First-principles data

DFT (r2SCAN) predicts that hexagonal DyZn<sub>5</sub> (P6/mmm) has a mean imaginary part of the interband dielectric function from 800 to 2500 nm of 21.
DFT (r2SCAN) gives Sc3RhO6 (R-3) a B/G of 2.68, a longitudinal sound velocity of 7.80 km/s, a transverse speed of sound of 3.90 km/s, a v<sub>m</sub> of 4.37 km/s, a Debye temperature of 575 K and a minimum lattice thermal conductivity κ<sub>min</sub> of 1.7 W/m-K.